Simulation summary

At the DFT (PBEsol) level, Sr-doped monoclinic Hf0.75Zr0.25O2 (P21/c) with Sr on 3.12% of cation sites and charge-compensating vacancies on 1.56% of O sites (σ = 0, single SQS configuration, Hf23Zr8SrO63) shows a ⟨ε^S⟩, static relative permittivity of 19.0, an ε_min^S (static, smallest principal value) of 15.8, an intermediate principal static κ at fixed strain of 19.8 and a largest principal static relative permittivity ε^S of 21.3. According to DFT-LDA, the tetragonal (P42/nmc) phase of HfO2 doped with Be on 3.12% of cation sites, with 1.56% of the O sites vacant for charge compensation (σ = 0, single SQS configuration, Hf31BeO63) (remark: the same calculation in r2SCAN+rVV10 missed its lab check; the tetragonal cell is distorted, and is tetragonal only on average; the cell is held, and may deform if free) has a ⟨ε^S⟩, static relative permittivity of 33.2, an ε_min^S (static, smallest principal value) of 20.5, an intermediate principal static κ at fixed strain of 34.7 and a largest principal static relative permittivity ε^S of 44.3. According to hybrid DFT (HSE06), t-phase ZrO2 (space group P42/nmc) with 3.12 cation% Ti (σ = 0, single SQS configuration, Zr31TiO64) (remark: the same calculation in r2SCAN+rVV10 missed its lab check) has a ⟨ε^S⟩, static relative permittivity of 50.8, an ε_min^S (static, smallest principal value) of 18.7, an intermediate principal static κ at fixed strain of 66.9 and a largest principal static relative permittivity ε^S of 66.9. At the DFT (PBEsol) level, Pb-doped rutile TiO2 with 1 Pb replacing Ti and 2 interstitial H per 8 formula units (Cm symmetry, lowest in energy of the configurations tested, zero-stress cell, axes as in ideal rutile (a ≤ b), single domain at constant strain and 0 K) (remark: the same calculation in r2SCAN+rVV10 missed its lab check; undoped rutile TiO2 comes out much too soft) shows an orientationally averaged static dielectric constant of 41.2, a static dielectric constant ε0 in the a direction of 39.0, a static permittivity εb of 43.9 and a static permittivity εc of 40.8. According to DFT-LDA, anatase TiO2 with 1 Ca for Ti and 1 O vacancy in 16 formula units (lowest arrangement found, stress-free, space group Pm, the ideal anatase cell's axes a ≤ b, single domain at 0 K and fixed strain) (remark: the same calculation in r2SCAN+rVV10 missed its lab check; functionals give different space groups; the cell is polar, so this may be a frozen ferroelectric's response) has an orientationally averaged static dielectric constant of 65.9, a static dielectric constant ε0 in the a direction of 44.8, a static permittivity εb of 129 and a static permittivity εc of 23.8. According to DFT-LDA, polar orthorhombic HfO2 (space group Pca2₁) ((101) thin film under -3% biaxial strain) (remark: not checked against measurements) has a ⟨ε^S⟩, static relative permittivity of 20.0, a static relative permittivity εr along the film normal at constant strain of 21.1, an orientationally averaged ε∞ of 5.19, a static dielectric constant along the long a axis at fixed strain of 18.4, a κ along b (static, fixed strain) of 20.6 and a static dielectric constant parallel to the polarization axis c at constant strain of 21.0. At the DFT (PBEsol) level, polar Pca2₁ Hf0.5Zr0.5O2 containing Y on 12.5% of cation sites together with compensating O-site vacancies on 3.12% of O sites (σ = 0, single SQS configuration, Hf14Zr14Y4O62) shows a ⟨ε^S⟩, static relative permittivity of 25.9, a static dielectric constant along the long a axis at fixed strain of 21.7, a κ along b (static, fixed strain) of 26.0 and a static dielectric constant parallel to the polarization axis c at constant strain of 29.9. At the DFT (PBEsol) level, TiO2 (rutile phase, 8-f.u. supercell, 2 Ti replaced with Te) (one stress-free SQS cell, Cm symmetry, axes of ideal rutile with a ≤ b, monodomain, T = 0 K, fixed strain) (remark: the same calculation in r2SCAN+rVV10 missed its lab check; a very soft mode makes the permittivity uncertain along one axis; the cell is polar, so this may be a frozen ferroelectric's response; undoped rutile TiO2 comes out much too soft) shows an orientationally averaged static dielectric constant of 263, a static dielectric constant ε0 in the a direction of 317, a static permittivity εb of 317 and a static permittivity εc of 156.